Relaxed structures from a DFT study of P on Al's site in ScAl7N8 (Cm)

They can include metastable forms and reference structures, such as a clean host or a free molecule. Learned potentials proposed many of the starting structures, and made any amorphous part.

A periodic cell (Al27N32PSc4, charge -4), relaxed in r2SCAN with forces of up to 0.18 eV/Å left:
64
Lattice="-5.0116 6.3218 5.4805 5.0116 6.3218 -5.4805 -5.0257 6.3218 -5.484" pbc="T T T"
Al 0.068 11.024 -8.258
N -0.634 9.496 -7.43
Al -2.534 9.553 -7.361
Al -2.537 15.719 -7.365
P -2.653 12.633 -6.348
N 2.093 9.551 -5.56
Al -4.996 9.488 -5.483
N -3.066 9.459 -5.485
Sc 0.04 9.479 -5.49
Al -0.136 12.633 -5.536
Al -4.995 15.784 -5.483
N -3.064 15.81 -5.486
N -0.628 7.785 -4.603
Al -2.477 7.878 -4.606
Al 2.535 7.954 -4.614
N -3.24 12.639 -4.569
N -5.613 7.994 -4.534
N -5.618 10.938 -4.504
Al -2.47 11.01 -4.484
N -0.576 11.114 -4.463
N -5.618 14.335 -4.503
Al -2.468 14.264 -4.48
N -5.612 17.276 -4.532
N 1.77 4.428 -3.03
N 1.763 8.206 -3.035
N -3.032 4.64 -2.84
Al 0.012 4.779 -2.799
Al 0.008 7.85 -2.8
Al -4.944 7.926 -2.78
N -3.033 7.986 -2.837
Al -4.963 11.018 -2.767
Al -4.964 14.253 -2.765
Al 0.071 11.054 -2.729
N -3.074 10.951 -2.625
N -3.074 14.321 -2.625
N -0.781 6.314 -2.044
N -5.648 9.453 -1.952
N -0.625 12.636 -1.97
N -4.899 6.315 -1.904
Al -2.768 6.312 -1.883
N -5.523 12.635 -1.871
Al -2.52 12.636 -1.928
Al -2.401 3.204 -1.846
N -0.518 3.153 -1.827
Al -2.403 9.424 -1.845
N -0.521 9.475 -1.825
Al -7.441 12.636 -1.843
Sc -0.021 6.314 -0.081
N -2.923 9.4 -0.078
N -3.012 12.636 -0.052
Sc -4.978 9.468 -0.012
N -8.01 12.635 -0.043
Al -4.96 12.636 -0.031
Sc -0.041 12.635 -0.022
N -3.007 6.315 0.072
Al -2.476 10.996 0.868
Al -7.486 11.07 0.874
N -5.635 11.163 0.878
Al -2.462 4.737 0.95
N -5.587 7.833 1.016
Al -2.462 7.892 0.951
N -3.047 4.775 2.777
Al -4.94 7.895 2.75
N -3.047 7.855 2.778

A periodic cell (Al27N32PSc4, charge -3, atomic moments summing to 0.6 μB), relaxed in r2SCAN with forces of up to 0.18 eV/Å left:
64
Lattice="-5.0116 6.3218 5.4805 5.0116 6.3218 -5.4805 -5.0257 6.3218 -5.484" pbc="T T T"
Al 0.06 11.026 -8.246
Al -2.533 9.516 -7.369
N -0.64 9.487 -7.435
Al -2.532 15.756 -7.369
P -2.837 12.63 -6.589
Al -4.987 9.486 -5.479
N -3.043 9.491 -5.49
Sc 0.019 9.485 -5.5
N 2.079 9.535 -5.543
Al -4.986 15.787 -5.479
N -3.042 15.78 -5.49
N -3.152 12.636 -4.819
N -0.615 7.796 -4.59
Al -2.469 7.887 -4.596
Al 2.536 7.944 -4.592
N -5.611 7.993 -4.524
N -5.605 10.936 -4.5
N -0.581 11.145 -4.487
N -5.604 14.336 -4.5
N -5.611 17.278 -4.524
Al -2.462 11.01 -4.438
Al -2.461 14.261 -4.437
N 1.787 4.458 -2.983
N 1.787 8.17 -2.982
N -3.048 4.62 -2.836
Al 0 4.783 -2.783
Al -0.001 7.845 -2.783
Al -4.951 7.923 -2.766
N -3.048 8.008 -2.836
Al -4.973 11.027 -2.757
Al -4.974 14.245 -2.758
Al 0.058 11.062 -2.736
N -3.076 10.994 -2.638
N -3.077 14.278 -2.638
N -0.842 6.314 -2.066
N -5.651 9.463 -1.954
N -0.624 12.636 -1.96
N -4.881 6.314 -1.858
Al -2.779 6.314 -1.9
N -5.531 12.636 -1.862
Al -2.511 12.636 -1.871
N -0.524 3.144 -1.827
Al -2.413 3.187 -1.838
Al -2.413 9.441 -1.839
N -0.524 9.484 -1.827
Al -7.445 12.636 -1.84
Sc -0.084 6.314 -0.108
N -2.932 9.414 -0.064
Al -4.958 6.313 0
Sc -4.992 9.464 -0.019
N -7.997 12.636 -0.035
Al -4.968 12.636 -0.018
N -3.018 12.636 -0.027
Sc -0.029 12.636 -0.011
N -2.971 6.314 0.09
Al -2.475 11.005 0.886
Al -7.48 11.062 0.885
N -5.626 11.153 0.89
Al -2.446 4.72 0.958
N -5.592 7.803 0.993
Al -2.445 7.908 0.958
Al -4.954 7.888 2.745
N -3.057 4.775 2.772
N -3.058 7.853 2.771

A periodic cell (Al27N32PSc4, charge -2), relaxed in r2SCAN with forces of up to 0.27 eV/Å left:
64
Lattice="-5.0116 6.3218 5.4805 5.0116 6.3218 -5.4805 -5.0257 6.3218 -5.484" pbc="T T T"
Al 0.005 11.044 -8.177
N -0.691 9.504 -7.421
Al -2.551 9.481 -7.312
Al -2.467 12.638 -7.317
N -0.56 12.652 -7.3
Al -2.544 15.791 -7.325
P 0.075 6.744 -5.833
Sc 0.034 9.332 -5.532
N 2.12 9.475 -5.459
N -2.943 12.627 -5.483
Al 0.013 12.616 -5.452
N -3.102 15.749 -5.508
Al -5.004 15.763 -5.47
N 2.653 6.319 -5.439
Al -4.972 9.492 -5.408
N -3.048 9.475 -5.449
Sc -5.013 12.652 -5.45
Al -2.44 14.22 -4.563
N -0.739 7.693 -4.505
Al -2.603 7.825 -4.534
Al 2.669 7.924 -4.531
N -5.606 10.987 -4.477
Al -2.455 11.056 -4.536
N -0.585 11.083 -4.539
N -5.618 14.308 -4.479
N -5.511 17.21 -4.453
N -5.492 8.054 -4.405
Al -0.004 7.819 -2.767
N 1.915 7.874 -2.76
Al 0.026 11.034 -2.79
N -3.046 14.241 -2.752
Al -0.001 4.711 -2.682
N 1.921 4.753 -2.726
Al -4.98 7.941 -2.66
N -3.082 7.911 -2.67
Al -5.033 11.058 -2.709
N -3.102 11.072 -2.701
Al -4.987 14.267 -2.688
N -3.144 4.724 -2.63
N -0.547 12.616 -2.044
N -5.757 12.677 -1.983
N -0.63 6.302 -1.894
N -0.544 9.449 -1.862
N -5.68 9.507 -1.91
Al -2.411 3.158 -1.815
Al -2.515 6.303 -1.809
Al -2.449 9.491 -1.804
Al -7.621 12.625 -1.826
Al -2.426 12.661 -1.828
N -0.504 3.107 -1.729
N -3.041 6.321 0.041
N -2.911 9.505 0.022
N -8.073 12.592 0.001
Sc -0.177 12.637 0.001
Sc -5.025 9.599 0.051
Al -2.462 4.723 0.944
N -5.578 7.8 0.937
Al -2.472 7.925 0.961
Al -7.603 11.026 0.979
Al -2.373 11.048 0.963
N -5.858 10.809 1.265
N -3.104 4.713 2.73
Al -4.996 7.898 2.71
N -3.113 7.911 2.751

A periodic cell (Al27N32PSc4, charge -4), relaxed in r2SCAN with forces of up to 0.51 eV/Å left:
64
Lattice="-5.0116 6.3218 5.4805 5.0116 6.3218 -5.4805 -5.0257 6.3218 -5.484" pbc="T T T"
Al 0.014 11.025 -8.147
N -0.662 9.458 -7.394
Al -2.534 9.471 -7.301
Al -2.452 12.644 -7.269
N -0.554 12.625 -7.271
Sc 0.094 9.31 -5.484
N -3.12 9.486 -5.486
N 2.184 9.532 -5.501
Al -4.979 15.821 -5.466
N -3.085 15.788 -5.48
Sc -5.036 12.645 -5.38
N -2.958 12.628 -5.447
P 0.356 6.946 -5.014
Al 2.465 7.863 -4.553
N -5.584 10.905 -4.553
Al -2.449 11.023 -4.561
Al -2.444 14.237 -4.555
Al -2.674 7.881 -4.516
N -0.575 11.096 -4.549
N -5.602 14.386 -4.531
N -5.57 7.999 -4.431
N -5.504 17.247 -4.418
N -0.918 8.045 -4.226
Al -5.003 11.038 -2.791
Al 0.03 11.043 -2.792
Al 0.035 4.775 -2.73
N 1.962 4.761 -2.713
Al 0.076 7.843 -2.716
Al -5.048 7.923 -2.676
N -3.069 11.027 -2.747
Al -5.004 14.218 -2.731
N -3.061 14.248 -2.743
N -3.13 4.751 -2.645
N -3.166 7.91 -2.629
N 2.004 7.912 -2.608
N -5.73 12.613 -2.356
N -0.553 12.639 -2.091
N -0.615 6.312 -1.851
N -5.66 9.519 -1.929
Al -7.472 12.633 -1.866
Al -2.437 12.63 -1.893
N -0.496 3.11 -1.798
Al -2.389 3.18 -1.838
Al -2.505 6.327 -1.807
Al -7.52 9.51 -1.811
Al -2.431 9.477 -1.809
N -0.525 9.506 -1.792
N -2.371 12.551 -0.068
Al -0.013 3.115 0.015
Al -4.973 6.288 0.036
N -2.916 9.505 0.026
Sc -5.016 9.574 0.019
N -8.039 12.627 -0.03
Sc -0.196 12.634 -0.038
N -3.014 6.332 0.053
N -5.581 7.795 0.918
Al -2.42 4.725 0.958
Al -2.44 7.936 0.965
Al -2.366 11.039 0.96
Al -7.582 11.068 0.967
N -5.859 10.753 1.251
N -3.107 4.709 2.733
Al -4.976 7.907 2.684
N -3.099 7.927 2.739

A periodic cell (Al27N32PSc4, charge -3, atomic moments summing to 0.6 μB), relaxed in r2SCAN with forces of up to 0.26 eV/Å left:
64
Lattice="-5.0116 6.3218 5.4805 5.0116 6.3218 -5.4805 -5.0257 6.3218 -5.484" pbc="T T T"
Al -0.048 11.045 -8.176
N -0.655 9.457 -7.416
Al -2.518 9.453 -7.306
Al -2.463 12.647 -7.289
N -0.563 12.665 -7.288
Al -2.545 15.815 -7.326
N 2.588 6.421 -5.549
Sc -0.025 9.381 -5.479
Al -4.974 9.469 -5.466
N -3.059 9.481 -5.472
N 2.061 9.468 -5.469
N -2.969 12.658 -5.466
N -3.128 15.797 -5.505
Sc -5.052 12.654 -5.384
P 0.24 5.752 -4.921
Al -2.47 11.064 -4.561
N -0.594 11.14 -4.567
Al -2.469 14.256 -4.571
N -5.63 14.393 -4.563
Al -2.553 7.854 -4.543
Al 2.635 7.942 -4.529
N -5.62 10.911 -4.544
N -5.584 17.286 -4.46
N -0.742 7.918 -4.385
N -5.518 8.047 -4.431
N -3.087 11.05 -2.751
Al -5.023 11.077 -2.756
Al 0.023 11.062 -2.805
Al -5.023 14.256 -2.803
N -3.089 14.267 -2.764
Al 0.052 4.791 -2.673
Al 0.025 7.837 -2.746
Al -4.994 7.941 -2.687
N -3.109 7.904 -2.681
N 1.946 7.886 -2.727
N -3.183 4.736 -2.641
N 1.984 4.728 -2.637
N -5.716 12.678 -2.298
N -0.583 12.644 -2.102
N -5.68 9.51 -1.933
N -0.535 9.503 -1.854
Al -7.486 12.65 -1.876
Al -2.468 12.666 -1.902
N -0.536 3.134 -1.793
Al -2.452 3.167 -1.818
Al -2.522 6.318 -1.812
N -0.635 6.328 -1.839
Al -2.437 9.485 -1.838
Sc -0.215 12.665 -0.056
Al -4.997 6.345 0.026
N -3.044 6.324 0.042
N -2.905 9.484 -0.019
Al -0.026 9.519 -0.017
Sc -4.999 9.66 -0.016
N -8.07 12.638 -0.048
Al -2.462 4.714 0.944
N -5.602 7.873 0.918
Al -2.466 7.94 0.942
Al -2.53 11.125 0.928
Al -7.73 11.077 0.96
N -5.955 10.958 1.276
N -3.111 4.72 2.724
Al -4.996 7.918 2.684
N -3.12 7.931 2.727
